Calculated properties

HSE gives a (10-1) slab of Ni5O6 (C2/m) (terminated by Ni5O6 over Ni5O6, from the bulk band edges) a CBM depth below vacuum of 4.40 eV. r²SCAN with HSE06 band edges gives an Al vacancy (VAl) in AlGaO3 (R32) (in the growth that favours it most) a ΔHf (EF = E_VBM + Eg/2) of 3.06 eV. r²SCAN with HSE06 band edges gives interstitial Ti in La2TiO5 (Pnma) (remark: further charges may be stable) a free-to-bound emission linewidth at 300 K (hole capture in charge state +3) of 0.69 eV. r²SCAN gives the (101) surface of ScMg2Rh (I4/mmm) (ending in half a plane of Mg over Sc) a perpendicular relaxation of the outermost magnesium atoms away from the slab's central plane of -0.02 Å. r²SCAN+rVV10 with HSE06 band edges gives Li at the Cd position (LiCd) in ordered Mg0.5Cd0.5Te (Pmc2_1) (remark: further charges may be stable) a ZPL of the conduction-band-to-defect transition (initial charge state 0) of 2.07 eV, a dFC (electron capture, initial charge state 0) of 0.36 eV, a mean energy of the phonons coupled to electron capture by a center of charge 0 of 22 meV, a HR factor S, lower limit (e⁻ capture, charge state 0) of 16.0, a classical energy barrier to non-radiative electron capture by the defect in charge state 0 of 2.04 eV and a peak emission energy Eem for electron capture at charge 0 (if radiative) of 1.71 eV. r²SCAN predicts that a random alloy of La3Ir0.75Ta0.25O7 (Cmcm) has a mean abs. μ_spin in Ir spheres of 0.79 μ_B and a mean abs. μ_spin in O spheres of 0.06 μ_B. r²SCAN gives the (11-20) surface of Cu3MgFe2O8 (R-3m) (ending in half a plane of Cu2O4 over CuMgFe2O4) a direction-averaged surface stress (tensile positive) of 0.9 N/m. r²SCAN predicts that the (101) surface of Ti2Cu3 (I4/mmm) (ending in half a plane of Cu over Cu and Ti) has a direction-averaged surface stress (tensile positive) of 1.7 N/m. r²SCAN predicts that a (010) slab of Sr2PtO8H8 (P2_1/c) (terminated by H over O, from the bulk band edges) has a CBM depth below vacuum of 1.88 eV. r²SCAN gives a (001) slab of La2ZnTiO6 (lanthanum zinc titanate) (P2_1/c) (terminated by half a layer of La2O2 over 2 O, ZnTi, 2 O and La2O2, from the bulk band edges) a CBM depth below vacuum of 1.85 eV. HSE predicts that a (0001) slab of V2Rb3Br9 (P6_3/mmc) (terminated by Rb over 3 Br, from the bulk band edges) has a CBM depth below vacuum of 4.57 eV. r²SCAN gives a (001) slab of Cu2CaP2 (I4/mmm) (terminated by half a layer of Ca over P) a direction-averaged surface stress (tensile positive) of 2.2 N/m. r²SCAN+rVV10 predicts that a (20-1) slab of SiSeS (C2/m) (terminated by S over Se, from the bulk band edges) has an ionization potential of 6.15 eV. r²SCAN predicts that Br interstitial migration in polar orthorhombic hafnium dioxide (singly positive) has an E_mig along [1 0 0] of 1.14 eV, a diffusion barrier in the (0 1 0) plane (upper limit) of 1.45 eV and an activation barrier for 3D migration (upper bound) of 2.39 eV. r²SCAN predicts that a (010) slab of Cu2GeSeS2 (Imm2) (terminated by Cu over S) has a direction-averaged surface stress (tensile positive) of -0.7 N/m. r²SCAN with HSE06 band edges predicts that a Ti antisite on the Sc site (TiSc) in TiScSbO6 (P-31c) has an unpaired-spin count for q = +1 of 0.00, an unpaired-spin count for q = 0 of 1 and an unpaired-spin count for q = -1 of 2.